According to MACE-MPA-0 (machine-learned potential), Ir2In2B [Immm, orthorhombic] has a bulk elastic modulus of 155 GPa. At the Stillinger-Weber (force field) level, Hg3Zn3S4Te2 [Cm] shows a bulk elastic modulus of 73 GPa. At the PET-OMat-S (machine-learned potential) level, HfTiMoPd [P4mm] shows a bulk elastic modulus of 153 GPa. At the PBEsol level, Ta3B2S [P63/mmc] shows a bulk elastic modulus of 224 GPa. At the PBEsol level, CdHg4Te5 [Imm2, orthorhombic] shows a bulk elastic modulus of 42 GPa. At the r²SCAN level, In3GaAl2Sb6 [Pmm2, orthorhombic] shows a bulk elastic modulus of 49 GPa. At the MACE-MPA-0+D3(BJ) (machine-learned potential) level, Ga4TeSe2S [Pm, monoclinic] shows a bulk elastic modulus of 31 GPa. According to PET-OMat-S+D3(BJ) (machine-learned potential), Al3As2P [P3m1] has a bulk elastic modulus of 77 GPa. According to PET-OMat-S (machine-learned potential), Ta2MoSi6 [C222, orthorhombic] has a bulk elastic modulus of 191 GPa. At the HSE06 level, Zn2In [Cmcm, orthorhombic] (remark: doubtful: the cell is unstable against strain in DFT) shows a bulk elastic modulus of 56 GPa. According to PET-OMAD-S (machine-learned potential), Ag2CdSnSe2Te2 [Fmm2, orthorhombic] has a bulk elastic modulus of 46 GPa. At the PET-OMat-S (machine-learned potential) level, KNaCdSn [F-43m, cubic] shows a bulk elastic modulus of 20 GPa. According to MACE-MPA-0 (machine-learned potential), LaYO2 [R-3m, rhombohedral] has a bulk elastic modulus of 102 GPa. At the PET-MAD-S 1.6 (machine-learned potential) level, Cs2HgSe [Fm-3m, cubic] shows a bulk elastic modulus of 15 GPa. At the PBEsol level, AlInGa2Sb3As [Cm, monoclinic] shows a bulk elastic modulus of 53 GPa. According to PBEsol, SrRhNi [Imma, orthorhombic] has a bulk elastic modulus of 108 GPa. According to HISS, MoGeSi [I4mm] has a bulk elastic modulus of 220 GPa. According to SevenNet-0 (machine-learned potential), Ca4Au4BiSb3 [P-43m, cubic] has a bulk elastic modulus of 52 GPa. At the WC level, CsRbNa2S2 [P4mm, tetragonal] shows a bulk elastic modulus of 24 GPa. At the PBEsol level, CsK2InCl6 [R-3, rhombohedral] shows a bulk elastic modulus of 16 GPa. At the PBEsol level, YAgSeS [Cm, monoclinic] shows a bulk elastic modulus of 53 GPa. According to PBEsol, InGaB2Sb4 [Amm2, orthorhombic] has a bulk elastic modulus of 66 GPa. According to PBEsol, ScAlNb2O8 [P2, monoclinic] has a bulk elastic modulus of 196 GPa. At the PBEsol level, RuPdZn2 [P4/mmm] shows a bulk elastic modulus of 190 GPa. According to MACE-MPA-0 (machine-learned potential), Zr2TaSn [Cmcm] has a bulk elastic modulus of 131 GPa. According to PET-OMAD-S (machine-learned potential), Sc3Pd2Mg3Si [P-62m, hexagonal] (remark: doubtful: it relaxed to a cell whose proportions differ from the given one's by over 8%) has a bulk elastic modulus of 80 GPa. According to PET-OMat-S (machine-learned potential), CuNi2AuN [P4/mmm, tetragonal] has a bulk elastic modulus of 185 GPa. According to PET-OMat-S (machine-learned potential), CrAu3 [Pm-3m] (remark: not the ground state) has a bulk elastic modulus of 118 GPa. According to SevenNet-0 (machine-learned potential), SrPbNb2O8 [C2/m, monoclinic] has a bulk elastic modulus of 43 GPa. According to PBEsol, RuPt3Ni2 [P3m1] has a bulk elastic modulus of 267 GPa. According to PBEsol, Li2B2STe2Se [C2, monoclinic] has a bulk elastic modulus of 50 GPa. According to PBEsol, BeZnGeSiAs4 [I-4, tetragonal] has a bulk elastic modulus of 75 GPa.